Calculations on HT-LiCoO2 (-2% biaxial strain in the (10-10) plane) with PET-OMAD-S+D3(BJ) (machine-learned potential) yield a strain energy Es of 7.182 meV per atom and an average in-plane stress (σxx + σyy)/2 (tensile > 0) of -7.664 GPa.
Calculations on chalcopyrite GaAlAs2 in I-42d with GFN1-xTB (tight binding) yield a stiffness matrix element C44 of 38.01 GPa, a ν (Hill average) of 0.296, an empirically estimated Vickers hardness of 4.388 GPa, a longitudinal sound speed in the polycrystalline material of 4.726 km s⁻¹, a transverse elastic wave velocity in the polycrystal of 2.545 km s⁻¹ and a Debye temperature (elastic) of 298.3 K.